Simulation summary

Sn₂SSeTe₂ [C2, monoclinic] by PBEsol -> lattice constant a 12.84 Å, lattice constant b 6.249 Å, density 5.362 g/cm³, mean distance to the nearest neighbour 2.599 Å, β of the conventional cell 109.5 °
Mo₆GeSi₂ [P6̄2m, hexagonal] by TM -> formation energy -0.25 eV/atom
Cd₃MgSe₄ [R3m, rhombohedral] by r2SCAN+rVV10 -> formation energy -0.90 eV/atom
ReRh2 [Cmcm], -2% biaxial strain in the (010) plane by HSE06 -> volume 13.3 Å³/atom
V5Ir [Cmmm] by RPA@r2SCAN -> formation energy -0.33 eV/atom
InHf4N4 [I4/m] by r2SCAN -> volume 14.2 Å³/atom
Ta₃P₅ [Cmcm, orthorhombic] by TM -> volume 17.7 Å³/atom
lanthanum diselenide (LaSe₂) [Immm, orthorhombic], biaxially strained by +2.25% in the (010) plane by PBEsol (remark: doubtful) -> mean electronic relative permittivity 7.647, long-wavelength refractive index (mean over directions) 2.765
Ru2RhNiAl4 [Pmm2], -3% uniaxial strain along [100] by MACE-MPA-0 (machine-learned potential) -> volume 13.0 Å³/atom
Mg₄CuGa [I422, tetragonal], biaxially strained by +1.5% in the (100) plane by LDA (remark: doubtful) -> energy relative to the unstrained cell 1.138 meV/atom
Fr₂MoOI₅ [I4mm, tetragonal], uniaxial ε_[110] = -4.5%, ε_⊥ = 0 by HSE06 (remark: not the ground state; without LO-TO splitting) -> highest zone-center phonon frequency 1024 cm-1
Na₂In₄ICl₅ [C2/m, monoclinic] by PET-OMat-S (machine-learned potential) (remark: doubtful: the cell and its end members may not have kept one structure) -> energy of mixing from NaIn2I3 and NaIn2Cl3 in the Immm structure 6.227 meV/atom
Ge7C9 [P3m1] by PET-OMat-S (machine-learned potential) -> bulk modulus 161 GPa
Mg2HfZn6 [P6/mmm] by HISS -> volume 16.9 Å³/atom
M'-LuTaO4 [P2/c], +2.4% biaxial strain in the (100) plane, other dimensions held by PBEsol (remark: without LO-TO splitting) -> highest zone-center phonon frequency 792 cm-1
LaYSc₂Ge₂O₁₀ [C2, monoclinic] by MACE-MPA-0 (machine-learned potential) (remark: doubtful: the cell and its end members may not have kept one structure) -> energy of mixing from LaScGeO5 and YScGeO5 in the C2/c structure -0.384 meV/atom
PtRuCuAl₃ [Pmm2, orthorhombic] by vdW-DF-cx -> volume 16.1 Å³/atom
Fe₂CuAl₃ [P4/mmm, tetragonal], uniaxially strained by -1.5% along [110] by WC -> density of states within about 0.2 eV of the Fermi level 0.828 states/eV per atom, spin polarisation near the Fermi level -19.28 %, largest spin moment on one atom 0.157 μB
YZr₃N₄ [Cmmm, orthorhombic] by HSE06 -> density of states within about 0.2 eV of the Fermi level 0.250 states/eV per atom
CaTaVO₆ [Cm, monoclinic] by PBEsol (remark: doubtful) -> mean electron effective mass 6.04 m_e
Ge₄As₇N [R3, rhombohedral] by PET-OMat-S (machine-learned potential) -> lowest optical phonon at the zone centre (negative if imaginary) 37.11 cm⁻¹
Mo₃SSe₃Te₂ [P3m1, trigonal], constrained to the Zr₃SSe₃Te₂ lattice by HSE12s -> calculated band gap 0.00 eV
WNi4 [I4/m], -1.2% uniaxial strain along [110] by r2SCAN+SOC -> density of states within about 0.2 eV of the Fermi level 0.874 states/eV per atom
InAlB₂N₄ [Pmm2, orthorhombic] by r2SCAN -> volume 9.0 Å³/atom